Calculated properties

elementary step CH<sub>3</sub>OH* → CH<sub>3</sub>O* + H* on the Ru(10-15) surface precovered by 2.4 Me-amd nm⁻², 1.69 nm² cell, Me-amd: N,N'-dimethylacetamidinate by RPBE//rev-vdW-DF2 (remark: the reactant is unbound in this method, so this means little) -> activation energy from the adsorbed reactant 0.71 eV
the reaction Ni(tmeda)Cl* → Ni(tmeda)* + Cl* on Al-terminated NiAl(100), tmeda: tetramethylethylenediamine by rev-vdW-DF2 (remark: this method puts whole depositions too far uphill) -> ΔE of reaction with adsorbates at infinite separation -0.10 eV